According to G0W0 with the Bethe-Salpeter equation (from r²SCAN), fluorite CdF2 [Fm-3m] has an energy of the lowest-lying direct excitonic state at the G₀W₀+BSE level of 6.45 eV and a computed binding energy of the exciton associated with the optical gap of 0.75 eV.

At the G0W0 with the Bethe-Salpeter equation (from r²SCAN) level, InNbO4 [P2/c] shows an energy of the lowest-lying direct excitonic state at the G₀W₀+BSE level of 4.64 eV and a computed binding energy of the exciton associated with the optical gap of 0.64 eV.

According to G0W0 with the Wannier-Mott model (from r²SCAN), SnB4S7 [Pmn21] (remark: with the binding by the Wannier-Mott model) has an energy of the lowest-lying direct excitonic state at the G₀W₀+BSE level of 3.44 eV.

At the G0W0 with the Wannier-Mott model (from r²SCAN) level, InAl2N3 [P63mc] shows an energy of the lowest-lying direct excitonic state at the G₀W₀+BSE level of 2.69 eV.